Calculated properties

[scalar-relativistic ωB97M-V] Ca–Te pair (neutral atoms, isolated), lowest electronic state found, head-on collision, by centre-of-mass energy (remark: not checked against measurements): minimum internuclear distance at a collision energy of 1 eV = 2.077 angstrom, minimum internuclear distance at a collision energy of 3 eV = 1.975 angstrom, minimum internuclear distance at a collision energy of 10 eV = 1.762 angstrom, minimum internuclear distance at a collision energy of 30 eV = 1.478 angstrom, minimum internuclear distance at a collision energy of 100 eV = 1.157 angstrom, minimum internuclear distance at a collision energy of 300 eV = 0.865 angstrom